Computed values

We ran DD-PBE0 on HSE06 geometries on Zn substituting for Ga paired with an As vacancy defect (Zn_Ga–Vac_As) in GaAs (charge -1, spin 1/2, about Cs symmetry, nucleus: As with 4 Ga at 2.45 to 2.49 Å, 2.49 Å from the atom with the most spin) (remark: this charge is never the stable one; the isotropic part lacks core polarization) and found that its A_iso(⁷⁵As) is 118 MHz and its ⁷⁵As anisotropic HFCC (A∥ − A_iso)/2 is 15.1 MHz.

When an O atom (bonded to 4 Zn; 2.34 Å from the defect) at an O vacancy holding two H (charge +2; as one H on metal and a hydroxyl; the missing O was bonded to 1 In and 3 Zn; nearest metals In at 1.9 Å, Zn at 2.2 Å, Zn at 2.2 Å, Zn at 2.3 Å and In at 3.3 Å) in amorphous In-Zn mixed oxide with a molar In-to-Zn ratio of 1:3 is calculated with HSE06 on r2SCAN geometries (remark: such values missed their lab check; a learned potential made the glass), the ¹⁷O QCC (C_Q) is -2.10 MHz.

We ran r2SCAN+rVV10 on the band of the O-H stretch of hydrogen-bonded OH bonded to Si (one mode per cell) at the reacting site before the step O-HfCl2(OH)* + H2O → O-HfCl(OH)2* + HCl (earlier: HfCl4 binds at O-H and loses Cl as HCl, then H2O replaces the grafted group's Cl with OH, releasing HCl) on hydroxylated α-cristobalite SiO2(101) (single silanols, 4.9 OH/nm²) (1.6 nm² cell) (remark: such values missed their lab check in r2SCAN+rVV10; rough for a hydrogen-bonded group) and found that its anharmonic wavenumber estimated from a Morse potential is 3148 cm-1.

We ran LAK on r2SCAN geometries on an H atom (neighbours Zn at 1.68 Å (which has 3 O), In at 2.05 Å (5 O); nearest O at 2.76 and 2.81 Å) at an O vacancy holding one H (charge +1; as H on metal; the missing O was bonded to 2 In, 1 Ga and 1 Zn; nearest metals In at 2.0 Å, Zn at 2.1 Å, In at 2.4 Å, Ga at 3.0 Å and Ga at 3.3 Å) in amorphous In-Ga-Zn oxide (In:Ga:Zn = 1:3:2) (remark: such values missed their lab check, which had only other elements; a learned potential made the glass) and found that its ²H NMR quadrupolar coupling parameter C_Q is 0.047 MHz and its EFG tensor asymmetry is 0.57.

When the reaction TiCpCl3* → TiCl3* + (Cp)* on Al-terminated Al3Ti(110) precovered with 2.9 CH3CH(CH2)CH3 per nm² (1.4 nm² cell) is calculated with harmonic transition-state theory on RPBE//rev-vdW-DF2 (remark: the program warned about an electronic state; the barrier may be too high, as the path starts above the reactants' lowest state; the layer rearranges into a higher form than its reference, and a lower one may exist; the search may have missed a lower arrangement of the layer; may be too fast, as any rise to the separated fragments isn't counted; the reactant is unbound in this method, so this means little), the decadic logarithm of the forward rate coefficient in s⁻¹ at 200 °C is -13.9, the decadic logarithm of the forward rate coefficient in s⁻¹ at 300 °C is -9.3 and the decadic logarithm of the forward rate coefficient in s⁻¹ at 400 °C is -6.1.

When Mo substituting for In (Mo_In) in InP (in its lowest form at each charge) is calculated with DD-r2SCAN, the principal value of the isotropic elastic dipole tensor, P, for q = +1 and EF = E_VBM (positive = expansive) is -3.1 eV.

We ran rev-vdW-DF2//r2SCAN+rVV10 on iPrOH adsorbed on amorphous HfO2 with 6.7 F per nm² (coverage 0.84 per nm², intact) (remark: not checked against measurements; one small patch, and a learned potential made the glass; the surface is metastable, as it has a lower form; a bond of the surface opens) and found that its binding energy to the surface (negative if bound) is -1.45 eV.

We ran PBEsol + non-self-consistent spin-orbit coupling on rescaled r2SCAN geometries on a freestanding [0001]-oriented nanowire, 0.97 nm in diameter, of Al3Pt2 [P-3m1] (24 atoms per repeat, as Al14Pt10, 300 K, current along the wire) (remark: not checked against measurements) and found that its G_ball is 3.98 G₀, its ballistic conductance normalised to cross-sectional area is 0.419 ×10¹⁵ S/m², its ballistic conductance per unit area relative to bulk is 1.38 and its conductivity relative to bulk at the same constant relaxation time is 0.742.

When Er substituting for Si (Er_Si) in hafnon (HfSiO4) (with the pure elements as reservoirs) is calculated with r2SCAN with HSE06 band edges (remark: not converged with the cell's size; the guest's 4f shell is frozen; not checked against measurements), the energy of defect formation with the Fermi level at the gap centre is 2.78 eV and the favoured charge state with the Fermi energy at the middle of the band gap is -1 e.

When Al0.67Sc0.33N in the NaCl (B1) structure containing 4.17% magnesium and 4.17% silicon on the metal sites (stress-free, one quasi-random Al28Sc16Si2Mg2N48 cell) is calculated with PBEsol (remark: not checked against measurements), the a-axis lattice parameter is 4.215 Å.

We ran harmonic transition-state theory on RPBE//rev-vdW-DF2 on *CCHCHCHCHC → *CCHCHCHCC + *H on Ir(111) predosed with nitrogen to 3.9 atoms nm⁻² (1.03 nm² cell) (remark: the layer rearranges into a higher form than its reference, and a lower one may exist) and found that its decadic logarithm of the forward rate coefficient in s⁻¹ at 200 °C is 1.6, its decadic logarithm of the forward rate coefficient in s⁻¹ at 300 °C is 3.8 and its decadic logarithm of the forward rate coefficient in s⁻¹ at 400 °C is 5.4.

When C substituting for O paired with the Li interstitial (C_O–Li_i) in beta-Ga2O3 [C2/m] (charge 0, spin 1/2, on the O site with 4 Ga at a mean 2.01 Å, about C1 symmetry, nucleus: Ga with 5 O at 1.89 to 2.14 Å, 1 C at 2.00 Å and 1 Li at 2.27 Å, 2.0 Å from the atom with the most spin) is calculated with HSE06 (remark: this charge is never the stable one; the isotropic part lacks core polarization), the isotropic hf interaction constant a of ⁶⁹Ga is -118 MHz and the Ga-69 dipolar hyperfine constant A_dip (A∥ = A_iso + 2A_dip) is 2.77 MHz.

When La substituting for Zr paired with Si substituting for Zr (La_Zr–Si_Zr) in monoclinic ZrO2 [P2_1/c] (charge 0, spin 1/2, about C1 symmetry, nucleus: Zr with 7 O at 2.03 to 2.24 Å, 2.22 Å from the atom with the most spin) is calculated with DD-PBE0 on HSE06 geometries (remark: a lower, rearranged state exists; the isotropic part is numerically unsure by about 3 MHz; the isotropic part lacks core polarization), the isotropic component of the ⁹¹Zr hyperfine tensor is 7.31 MHz.

We ran RPBE//rev-vdW-DF2 on CH3CH(CH3)OH adsorbed on O-precovered Mo(110) with 10.7 O atoms per nm² (1.12 nm² cell) (remark: the same calculation in rev-vdW-DF2 missed its lab check on clean surfaces; the layer has a lower arrangement that the search missed) and found that its ΔE_ads (negative for stable adsorption) is -0.27 eV.

We ran RPBE//rev-vdW-DF2 on CHCCHCO(ads) on RuAl(110) with Al/Ru termination (remark: the same calculation in rev-vdW-DF2 missed its lab check on binding energies) and found that its harmonic Gibbs free energy of adsorption at 10 Pa and 200 °C is -1.36 eV, its harmonic Gibbs free energy of adsorption at 10 Pa and 300 °C is -1.03 eV and its harmonic Gibbs free energy of adsorption at 10 Pa and 400 °C is -0.72 eV.

When the reaction Hf(Cp)* → Hf* + (Cp)* on Si-terminated HfSi(210) (axes b < c < a) is calculated with r2SCAN+rVV10//rev-vdW-DF2 (remark: the same calculation in rev-vdW-DF2 missed its lab check; a much lower path may exist), the energy barrier for the surface reaction from the adsorbed initial state is 2.36 eV.

When an In atom (bonded to 6 O at 2.11 to 2.25 Å) in amorphous In-Ga mixed oxide with a molar In-to-Ga ratio of 2:1 (defect-free, quenched sample 6) is calculated with LAK on r2SCAN geometries (remark: such values missed their lab check, which had only other elements; a learned potential made the glass), the indium-115 quadrupolar coupling C_Q is 41 MHz.

When the band of the antisymmetric Si-H stretch of SiH3 bonded to Si (4 modes per cell) at the reacting site after the step Si2H6(g) → SiH3* + SiH3* (at two neighbouring top atoms (bare Si and bare Si)) on otherwise H-terminated Si(111) (1.2 nm² cell) is calculated with PBEsol (remark: the product may have lower forms), the harmonic vibrational frequency (intensity-weighted average) is 2144 cm-1.

We ran r2SCAN+rVV10 on a top Cu atom (originally bonded to 4 Cl) carrying 1 SMe2 on (001) CuCl2 surface (1.67 nm² cell) (remark: a lower magnetic state may exist; a state may be metastable) and found that its Cu Bader charge is 0.93 e, its total net charge on the ligands (Bader) is 0.32 e, its outward shift of the Cu atom is 1.49 Å, its shortest Cu–surface bond length is 2.28 Å and its number of surface atoms still bonded to the Cu atom is 4.

We ran dielectric-dependent range-separated hybrid r2SCAN on Mo-site Ni paired with a neighbouring S vacancy in free-standing ML 2H-MoS2 (remark: such values missed their lab check) and found that its (-1/-2) charge transition level above the VBM is 2.99 eV, its (-1/-2) charge transition level below the CBM is -0.24 eV and its ε(-1/-2) − E_vac is -3.67 eV.

We ran r2SCAN with HSE06 band edges on the Mo interstitial (Mo_i) in cubic Sc2O3 (remark: a lower state may be missing; less sure for a partly filled d or f shell; an unsure finite-size correction; the host's gap may be too narrow) and found that its (+3/+1) charge transition level above the VBM is 2.89 eV and its (+3/+1) charge transition level below the CBM is 2.80 eV.

When the reaction RuCl2(CO)3* → RuCl2(CO)2* + CO* on Ru(0001) precovered with 23.6 B per nm² (1.02 nm² cell) is calculated with harmonic transition-state theory on rev-vdW-DF2 (remark: this method missed its lab check on clean surfaces' barriers; the surface itself rearranges; the layer has a lower arrangement that the search missed; the barrier may be too high, as the path starts above the reactants' lowest state; the saddle has no imaginary mode on a rigid slab; the search may have missed a lower arrangement of the layer; a lower path, on which other bonds change too, may exist; may be too fast, as any rise to the separated fragments isn't counted), the decadic logarithm of the forward rate coefficient in s⁻¹ at 200 °C is 7.2, the decadic logarithm of the forward rate coefficient in s⁻¹ at 300 °C is 8.1 and the decadic logarithm of the forward rate coefficient in s⁻¹ at 400 °C is 8.7.

When the reaction F* + H* → HF(g) (recombinative desorption) at two top atoms that face each other across a trough (Si-F and Ge-H) on otherwise H-covered Si(110) (1.25 nm² cell) is calculated with HSE06-D3(BJ)//r2SCAN+rVV10 (remark: r2SCAN+rVV10 missed its lab check on barriers; the saddle may be that of another motion), the activation energy Ea is 2.78 eV, the energy barrier of the reverse surface reaction, from adsorbed products is 0.00 eV and the overall reaction barrier, maximum energy rise from any state to a subsequent state, including product desorption is 2.90 eV.

We ran harmonic transition-state theory on optB88-vdW//rev-vdW-DF2 on the reaction HCl* → Cl* + H* on Si-terminated MnP-type RhSi(011) (axes b < a < c) precovered with 15.2 F per nm² (1.58 nm² cell) (remark: the same calculation in rev-vdW-DF2 missed its lab check on clean surfaces' barriers; the surface itself rearranges; the layer rearranges into a lower form than its reference; an adsorbed state may be short-lived; the layer has a lower arrangement that the search missed; may include a further rebuilding of the surface; the layer is metastable; only an estimate, as no saddle converged; may be too fast, as any rise to the separated fragments isn't counted; a reactant or product has no intact minimum) and found that its log10 of the reverse rate constant in s⁻¹ at 300 °C, per site at unit coverages is 6.6.